Within r2SCAN, a (101̄0)-oriented surface of hexagonal TaMn₂ in P6₃/mmc, no. 194 is found to have a surface energy σ of 2.5 J/m^2.
Within r2SCAN, orthorhombic YIr₂B₂ in Fddd, no. 70 is found to have a magnetic moment per atom of 0.0 μ_B/atom.
Within r2SCAN+rVV10, tetragonal CuAlSiSe₄ in I4̄, no. 82 is found to have a bulk modulus B0 of 49 GPa.
Within HSEsol, rhombohedral NiV₁₅Si₈O₅₆ in R3, no. 146 (remark: the magnetic order is undecided) is found to have a largest atom-resolved magnetic moment of 2.04 Bohr magnetons and a μ0M of 0.05 T.